First-principles data

According to r2SCAN, the (100) surface plane of Cr<sub>2</sub>NbO<sub>3</sub> (space group #123) has a work function of 4.60 eV.
According to r2SCAN, KAg3Zn2Cl8 (space group P-43m) has a formation energy of -1.16 eV/atom.
At the r2SCAN level, N<sub>16</sub>Zr<sub>15</sub> (space group #51) shows a formation energy of -1.89 eV/atom.
According to r2SCAN+U, MgNa<sub>4</sub>NiO<sub>8</sub>Ti<sub>2</sub> (space group #123) has a shear modulus of 76 GPa and a Young's modulus of 182 GPa.